With rev-vdW-DF2, we obtain for *CH3CHO + *O → *CH2CHO + *OH on Ru(0001) (remark: this method missed its lab check) an activation energy Ea (reference: reactants adsorbed separately) of 1.19 eV.
Calculations on MoO2I2* + H* → MoO2I* + HI* on Mo(110) predosed to 10.7 H per nm² (cell cross-section 1.12 nm^2) with RPBE//rev-vdW-DF2 (remark: it may split as it lands; only an estimate, as no saddle converged) yield an activation energy Ea (reference: reactants adsorbed separately) of 2.19 eV.
With RPBE//rev-vdW-DF2, we obtain for the reaction Rh(C2H4)2(Cp)* + H* → Rh(C2H4)2* + CpH* on Rh(211) (remark: only an estimate, as no saddle converged) an activation energy Ea (reference: reactants adsorbed separately) of 0.80 eV.
Calculations on AlCl* + H* -> Al* + HCl* on Al3Sc(111) (Al/Sc termination) with rev-vdW-DF2 (remark: this method missed its lab check; only an estimate, as no saddle converged; the top lies below the separated reactants or products) yield an activation energy Ea (reference: reactants adsorbed separately) of 1.71 eV.